DFT results

[DFT-r2SCAN] Sn2NiP3 (Cm, #8): reflectivity at 589 nm = 41.55 %, 589 nm refractive index = 3.457, imaginary refractive index (589 nm) = 1.948, 193 nm refractive index = 1.264, imaginary refractive index (193 nm) = 2.320
[DFT (LDA)] VTi2Si3C6 (P3m1), +1% uniaxial strain along [11-20]: density of states N(E) averaged over approximately EF ± 0.4 eV = 0.317 states/eV per atom
[MACE-MPA-0 (machine-learned potential)] Sn7Rh2Ca (I4/mmm, #139): bulk elastic modulus = 63 GPa
[DFT-r2SCAN] Ta3Sb4 (I4/mmm, #139): volumetric mass density = 11.73 g/cm^3, average nearest-neighbor distance ⟨dNN⟩ = 2.874 Å, lattice constant a = 3.608 Å, unit-cell edge length c = 22.40 Å, mean first-shell distance at the Ta site = 3.091 Å